Computed values

| Compound | Case | Method | Remark | Energy difference between the polarities (polarized up minus down) [J/m²] |
|---|---|---|---|---|
| a shorted capacitor of polar (Pca21) Hf0.5Zr0.5O2 (001) between Ta-ended TaN(111) electrodes | 8 cation planes thick, ordered alloy, rock-salt TaN strained to fit the film, abrupt single-domain model, polarization counted from cubic fluorite, with 1/2 O added and 1/2 H added for each outermost cation at its top interface | PBEsol with a finer k-mesh on r2SCAN+rVV10 geometries | not checked against measurements; an electrode reconstructed | 0.14 |
| a shorted capacitor of polar (Pca21) Hf0.5Zr0.5O2 (001) between RuAl(110) electrodes | 8 cation planes thick, ordered alloy, CsCl-type RuAl strained to fit the film, abrupt single-domain model, polarization counted from cubic fluorite, with 1/2 O added and 1/2 H added for each outermost cation at its top interface | spin-polarized r2SCAN+rVV10 on geometries relaxed without spin | not checked against measurements | -0.19 |
| SrRuO3/t-PbTiO3 (P4mm)/SrRuO3 (001) junction with RuO2-terminated electrodes at zero bias (short circuit) | 17 cation planes thick, ending in PbO, cubic perovskite SrRuO3 strained to fit the film, abrupt single-domain model, with Ca in place of all the outermost cations at its top interface | LDA on r2SCAN+rVV10 geometries | not checked against measurements | -0.11 |
| wurtzite Al0.67Sc0.33N(0001) capacitor with short-circuited Mo(110) electrodes | 8 cation planes thick, ordered alloy with zigzag chains of the rarer cation, bcc Mo strained to fit the film, single domain, with 1/3 F added for each outermost cation at its top interface | PBEsol with a finer k-mesh on r2SCAN+rVV10 geometries | not checked against measurements; an interface reacted | -0.08 |
| a shorted capacitor of polar (Pca21) Hf0.5Zr0.5O2 (001) between W(110) electrodes | 8 cation planes thick, ordered alloy, bcc W strained to fit the film, abrupt single-domain model, polarization counted from cubic fluorite, with Pt in place of the metal of the electrode's first plane at its top interface | PBEsol with a finer k-mesh on r2SCAN+rVV10 geometries | not checked against measurements; an electrode reconstructed | -1.02 |
| a shorted capacitor of wurtzite Al0.67Sc0.33N (0001) between Ti-ended TiN(111) electrodes | 8 cation planes thick, ordered alloy with zigzag chains of the rarer cation, rock-salt TiN strained to fit the film, single domain, with Mg in place of all the outermost cations at its top interface | PBEsol with a finer k-mesh on r2SCAN+rVV10 geometries | not checked against measurements; the electrode is strained by up to 5.6%; an interface reacted | 0.11 |
| ferroelectric Pca2_1 Hf0.5Zr0.5O2(001) film sandwiched between O-terminated RuO2(100) electrodes under short-circuit conditions | 8 cation planes thick, ordered alloy, rutile RuO2 strained to fit the film, abrupt single-domain model, polarization counted from cubic fluorite, with 1 O added for each outermost cation at its top interface | spin-polarized r2SCAN+rVV10 on geometries relaxed without spin | not checked against measurements; an energy is sensitive to spin | -0.79 |